Calculated properties

According to r²SCAN, tetragonal Ba2GeMoO6 (P4/mmm, No. 123) has a net magnetic moment of 0.12 μB/atom.
According to r²SCAN, cubic Pb2SnTiO6 (Fm-3m, No. 225) (under an applied pressure of 3 GPa) has a volume of 12.6 Å³/atom.
According to LAK, orthorhombic Fe2AsSb (Amm2, No. 38) has a net magnetic moment of 1.03 μB/atom.
According to PBE, tetragonal PbSrTi2O6 (I-42m, No. 121) (lattice fixed to that of PbSrSn2O6) (remark: doubtful) has a mean electron effective mass of 0.72 m_e.